DFT results

According to AM05, a Zn_Co center (next to 6 Co and 6 Ni) in Fe-Co-Ni compound Fe₃Co₂Ni₅ in P3m1 (x_Zn = 25%) has a density of states within about 0.4 eV of the Fermi energy of 1.276 states/eV per atom, a spin polarization around the Fermi energy of -30.44 %, a cell spin magnetic moment of 24.41 μ_B and a maximum local spin moment of 2.367 μ_B.
At the DFT (r2SCAN) level, gallium aluminum nitride (Ga₄Al₃N₇) in Cm shows a ΔE_f of -1.06 eV per atom.